{"formula": "InAlO₃", "sg": "R32, no. 155", "case": "neutral oxygen vacancy (2-fold site), 40-atom simulation cell, with respect to the elemental phases", "xc": "revPBE", "remark": "doubtful: it includes the strain energy of another functional's geometry", "energy of formation [eV]": 4.78}
{"formula": "Tl₄Al₄P₄SbAs₃", "sg": "P3m1, no. 156", "xc": "PBEsol+D3(BJ)", "remark": "doubtful: it includes the strain energy of another functional's geometry", "enthalpy of formation [eV/atom]": 0.00}
{"formula": "portlandite (CaH₂O₂)", "case": "free-standing 2D crystal, 2-layer-thick film", "xc": "GLLB-SC", "theoretical Eg^dir [eV]": 8.784}
{"formula": "Mn", "sg": "P4132", "case": "(001) surface, 7.4 Å film", "xc": "DFT-PBE", "remark": "doubtful", "DOS within ~0.2 eV of EF [states/eV per atom]": 1.551}
{"formula": "PdAl₂ (111)", "sg": "Fm3̄m, no. 225", "case": "slab thickness = 10.3 Å", "xc": "AM05", "work function [eV]": 4.00}
{"formula": "rutile germania (100)", "sg": "P4₂/mnm, no. 136", "case": "slab thickness = 6.6 Å", "xc": "HSE06@PBE", "CBM depth below vacuum [eV]": 5.77}
{"formula": "Sn₂SSe₃", "sg": "P3m1, no. 156", "case": "neutral sulfur antisite on the tin site (next to 6 Se), 24-atom simulation cell, with respect to the elemental phases", "xc": "SevenNet-0+D3(BJ) (machine-learned potential)", "energy of formation [eV]": 2.11}
{"formula": "PbBi", "sg": "Fm-3m", "case": "(001) surface, 16.0 Å film", "xc": "WC", "DOS within ~0.2 eV of EF [states/eV per atom]": 0.737}
{"formula": "CuAu₇", "sg": "Fm3̄m, no. 225", "case": "neutral gold vacancy (next to 12 Au), 32-atom cell, Au-rich growth conditions", "xc": "PET-OMat-S (machine-learned potential)", "energy of formation [eV]": 0.17}
{"formula": "beta-gallium(III) selenide", "sg": "Cc, no. 9", "case": "neutral gallium vacancy (site 2 of 2), 30-atom host supercell", "xc": "DFT-r2SCAN", "total magnetization of the cell [μB]": 0.999, "maximum local spin moment [μB]": 0.239}
{"formula": "Ge₃Si₂C", "sg": "Imm2, no. 44", "xc": "PET-MAD-S 1.6 (machine-learned potential)", "average volume per atom [Å^3/atom]": 17.7}
{"formula": "Mn₃Sn", "sg": "P6₃/mmc, no. 194", "xc": "DFT-PBE", "net magnetic moment μ [μ_B/atom]": 1.26}
{"formula": "YInHf₂O₇", "sg": "C2, no. 5", "xc": "revTPSS", "theoretical energy band gap [eV]": 3.63}
{"formula": "ZrCuSiAs (100)", "sg": "P4/nmm, no. 129", "case": "slab thickness = 7.3 Å", "xc": "DFT-PBEsol", "work function [eV]": 4.59}
{"formula": "Nb₃Mo₃Al₂", "sg": "Pmm2, no. 25", "case": "germanium replacing aluminum (site 1 of 2), dopant: Ge, 12.5%", "xc": "DFT-PBEsol", "length of lattice vector a [Å]": 5.026, "lattice constant b [Å]": 5.030, "lattice constant c [Å]": 5.022, "average distance from the dopant site to its 12 nearest neighbors [Å]": 2.805, "per-atom volume change ΔV/V0 [%]": -0.215}
{"formula": "PbTiCl₆", "sg": "R3, no. 146", "case": "free-standing 2D crystal, 1 ML", "xc": "DFT (LDA)", "remark": "doubtful", "ionization potential (IP) [eV]": 7.64}